DFT results

* Pb5Mg2S5Se2 [Cm, No. 8], -2% [010] uniaxial strain: r2SCAN mean electron mass 0.27 electron masses
* ordered NaSe0.5S0.5 [P6_3mc, No. 186]: PBEsol mean electron mass 0.34 electron masses
* CuInGeS3 [Ama2, No. 40]: PBEsol mean electron mass 0.76 electron masses
* Zn3Si2GeP6 [C2, No. 5]: HSE06 mean electron mass 0.21 electron masses
* PbCs2F6 [Fm-3m, No. 225], at the lattice parameters of Cs2SnF6: r2SCAN mean electron mass 1.12 electron masses
* ScSeF [C2/m, No. 12]: SCAN+rVV10 (remark: doubtful) mean electron mass 0.99 electron masses
* MgB2Te4 [I4/m]: LMBJ mean electron mass 0.37 electron masses
* ZnCd2SSe2 [Cmc2_1, No. 36], +1.2% [100] uniaxial strain: r2SCAN mean electron mass 0.13 electron masses
* BaRb2SiSe4 [I-42m, No. 121]: PBEsol+D3 mean electron mass 0.27 electron masses
* HgCd5S3Te3 [Cm, No. 8], (001) in-plane biaxial strain of +1.6%, no out-of-plane cell relaxation: LAK mean electron mass 0.11 electron masses
* Ga2Cd2O5 [R3m, No. 160]: r2SCAN mean electron mass 0.14 electron masses
* SnMg2SiN4 [Ama2, No. 40]: AK13 mean electron mass 0.28 electron masses